First-principles data

According to RPBE, monoclinic Pd3Se4 in C2/m (remark: on (001)) has a double layer's capacitance in RPBE of 12.4 μF/cm² and a potential of zero charge in RPBE of 0.45 V.

According to an optimally tuned hybrid (PBE-based), scheelite-type potassium tetraoxotechnetate(VII) has a tuned share of exact exchange at short range of 25.9 % and a spread of the Wannier function that it's tuned on of 2.93 Å².

At the r²SCAN level, Ba4PtTi3O12 in P3m1 shows a volume of 13.3 Å³/atom.

According to BEEF-vdW, on RPBE's structures, the (0001) facet of trigonal Mn4FeSi3 in P-31m has an adsorption energy of O by BEEF-vdW of -0.59 eV.

At the r²SCAN level, the (11-21) facet of hexagonal MnFeAs in P-62m shows a surface energy of 0.90 J/m2.

According to r²SCAN, Li2BaIn in Pmmn has a density of 3.66 g/cm³, an energy above competing phases of 19 meV/atom, a cohesive energy of 2.21 eV/atom and a states at Fermi level of 0.78 per eV per atom.

According to r²SCAN, the (012) surface of Nb2As4O15 in P21 (remark: may be polar) has a surface energy of 0.60 J/m2.

According to the study of a defect (r2SCAN, against HSE06's band edges), a Cu substitutional on Ga (CuGa) in monoclinic Ga3AlN4 in Cm has a defect's formation energy in mid-gap, under the growth that favours it of 3.77 eV.

According to the Wannier-Mott model (on r2SCAN's masses and permittivity), chalcopyrite cadmium silicon diarsenide (remark: by the Wannier-Mott model) has a calculated binding energy of the exciton that the optical gap counts of 0.01 eV.

At the r2SCAN+rVV10 level, the (041) surface of TiMoTc in Cmcm shows a work function of 3.86 eV.

According to r²SCAN, tetragonal Ti8N5 in P-4m2 has a formation energy of -1.58 eV/atom.

At the r²SCAN level, W54F in P-4m2 (no spin) shows a formation energy of 0.05 eV/atom.

According to r2SCAN+rVV10, the (0001) facet of rhombohedral Ca2PbI6 in R-3m has an ionization potential of 6.48 eV.

According to r2SCAN+rVV10, the (100) facet of orthorhombic Hg2ZnS3 in Cmc21 has a semilocal electron affinity of 5.27 eV and a semilocal ionisation energy of 5.90 eV.

At the r²SCAN level, monoclinic KPt2In3 in C2/m shows a density of 9.10 g/cm³, an energy above competing phases of 75 meV/atom, a cohesive energy of 3.69 eV/atom and a states at Fermi level of 0.43 per eV per atom.

At the r2SCAN+rVV10 level, the (10-14) facet of rhombohedral Pb2TeS in R-3m shows an ionization potential of 4.67 eV.